Computed values

When an isolated sheet of ZnMnPCl in R3m, rhombohedral (layer number N = 1) is calculated with PBE+D3(BJ) (remark: not the ground state; doubtful: the k-mesh, or the interpolation on it, may be too coarse), the net magnetic moment μ is 1.23 μB per atom.
We ran r2SCAN meta-GGA on a (110)-oriented surface of α′-FeCo (16.1 Å slab) and found that its net magnetic moment μ is 2.39 μB per atom.